Al5As4Sb (I-4m2, no. 119) was studied in DFT (PBEsol), where its lowest zone-center optical phonon frequency (negative if imaginary) equals 57.07 cm⁻¹.
SnSi2Ge3 (P3m1) was studied in PET-MAD-S 1.6 (machine-learned potential), where its lowest zone-center optical phonon frequency (negative if imaginary) equals 50.13 cm⁻¹.
A freestanding sheet of HfSSe (strained +0.75% along both in-plane axes) was studied in PET-MAD-S 1.6 (machine-learned potential), where its lowest zone-center optical phonon frequency (negative if imaginary) equals 115.4 cm⁻¹.
Within DFT (PBE), AuGaAsCl (I212121, no. 24) is found to have a lowest zone-center optical phonon frequency (negative if imaginary) of 31.24 cm⁻¹.
Within DFT (PBE), hexagonal close-packed Mg is found to have a lowest zone-center optical phonon frequency (negative if imaginary) of 157.7 cm⁻¹.
TiS (P-6m2, no. 187) ([0001] axis strained uniaxially by +2%) was studied in r2SCAN meta-GGA, where its lowest zone-center optical phonon frequency (negative if imaginary) equals 302.4 cm⁻¹.
NiAs-type CuSn (P63/mmc, no. 194) was studied in PET-OMAD-S (machine-learned potential), where its lowest zone-center optical phonon frequency (negative if imaginary) equals 116.3 cm⁻¹.
Within MACE-MPA-0 (machine-learned potential), MnCr2Te4 (C2/m, no. 12) is found to have a lowest zone-center optical phonon frequency (negative if imaginary) of 67.36 cm⁻¹.
MnRh2Ge (Fm-3m, no. 225) (same cell size and shape as MnCo2Ge) was studied in DFT (PBE), where its lowest zone-center optical phonon frequency (negative if imaginary) equals 219.6 cm⁻¹.
Within PBE+D3(BJ), cinnabar-type HgSe is found to have a lowest zone-center optical phonon frequency (negative if imaginary) of 29.02 cm⁻¹.
AlN (P63/mmc) (+1.5% uniaxial strain along [11-20]) was studied in PET-MAD-S 1.6 (machine-learned potential), where its lowest zone-center optical phonon frequency (negative if imaginary) equals 173.8 cm⁻¹.
PtCoNi2B2 (Fmm2, no. 42) was studied in PET-OMat-S (machine-learned potential), where its lowest zone-center optical phonon frequency (negative if imaginary) equals 48.77 cm⁻¹.
Within PET-MAD-S 1.6+D3(BJ) (machine-learned potential), Cd4TeS3 (P-43m) (+2.4% uniaxial strain along [111]) is found to have a lowest zone-center optical phonon frequency (negative if imaginary) of 42.53 cm⁻¹.
Within MACE-MPA-0 (machine-learned potential), Ti4IrCu3 (P4/mmm, no. 123) is found to have a lowest zone-center optical phonon frequency (negative if imaginary) of -75.42 cm⁻¹.
CaAgAs (P-62m, no. 189) was studied in PET-OMAD-S (machine-learned potential), where its lowest zone-center optical phonon frequency (negative if imaginary) equals 75.34 cm⁻¹.
Within r2SCAN meta-GGA, a freestanding sheet of BiSbI6 is found to have a lowest zone-center optical phonon frequency (negative if imaginary) of 30.20 cm⁻¹.